DFT results

| crystal | theory | remark | result |
|---|---|---|---|
| IrO<sub>2</sub> (100) [P4<sub>2</sub>/mnm]/InAs (110) [F-43m] | r²SCAN+rVV10 | this method failed a lab check: work of separation | separation work 1.73 J/m2 |
| Be (10-10) [P6<sub>3</sub>/mmc]/ScBO<sub>3</sub> (10-14) [R-3c] | r²SCAN+rVV10 | this method failed a lab check: work of separation | separation work 1.00 J/m2 |
| Pd (111) [Fm-3m]/MoO<sub>2</sub> (101) [P4<sub>2</sub>/mnm] | r²SCAN+rVV10 | - | separation work 2.55 J/m2; shortest interatomic distance across the interface 2.11 Å |
| Er (0001) [P6<sub>3</sub>/mmc]/Ta<sub>2</sub>C (0001) [P-3m1] | r²SCAN+rVV10 | - | separation work 3.56 J/m2; shortest interatomic distance across the interface 2.97 Å; junction contact potential -1.68 eV |